Calculated properties

crystal & functional & remark & migration barrier of the pair of substitutional Ru and a vacancy on Rh sites (along [1-10]) [eV] \\
\hline
Ru transport along the Σ11 (113)/[1-10] symmetric tilt grain boundary in face-centred cubic Rh & GGA-PBEsol & the same calculation in r2SCAN missed its lab check & 1.10 \\